First-principles data

DFT (LDA) predicts that ordered Sn₀.₁₂₅Ge₀.₁₂₅Si₀.₇₅ (space group P4̄2m) has a calculated energy gap between occupied and unoccupied states of 0.044 eV. DFT-r2SCAN gives the (11-20) surface of InGa3AlP5 (space group R3m) (5.9 Å film) a valence band maximum below the vacuum level of 5.68 eV. PET-OMAD-S (machine-learned potential) gives ordered WGe₀.₅Si₁.₅ (space group Amm2) an E_f of -0.32 eV per atom. DFT (LDA) predicts that ordered BaSn₂.₅Ge₀.₅ (space group Amm2) has a density of electronic states g(E) within roughly 0.4 eV on either side of the Fermi level of 0.443 states/eV per atom and a ΔE_mix vs. P63/mmc BaSn₃ and P63/mmc BaGe₃ of 20.06 meV per atom. DFT-r2SCAN gives the (112̄0) face of ordered Sn₀.₂Ge₀.₈Se₀.₂Te₀.₈ (space group R3m) (8.4 Å film) a γ_surf of 0.28 J/m2. DFT (LDA) predicts that ZrTi4N5 (space group I4/mmm) has a lowest zone-center optical phonon frequency (negative if imaginary) of 140.9 cm-1. WC predicts that chlorine replacing oxygen (next to 1 Al and 3 Ga) in ordered AlIn₀.₅Ga₀.₅O₃ (space group P3̄m1) (16.7% Cl) (remark: doubtful: the moment doesn't fit the electron count, so bands are partly filled on this k-mesh) has a total magnetic moment per cell of 0.518 Bohr magnetons and a largest on-site spin moment of 0.112 Bohr magnetons. DFT-r2SCAN gives the (11-20) surface of GdInN2 (space group R-3m) (3.5 Å film) a γ_surf of 1.48 J/m2. DFT-PBEsol gives the (010) face of sodium cobalt oxide (space group Pmmn) (8.6 Å film) a WF of 3.37 eV. PBEsol0 gives KCrSbAsS₇ (space group P1) a net magnetization of 0.27 μ_B/atom. DFT-r2SCAN predicts that Fe2Co3PtNi2 (space group Pmmm) (remark: doubtful: it includes the strain energy of another functional's geometry) has an E_f of -0.13 eV per atom. DFT-PBE gives the (110) face of CoNiAl₂ (space group P4/mmm) (10.2 Å film) a net magnetization of 0.06 μ_B/atom.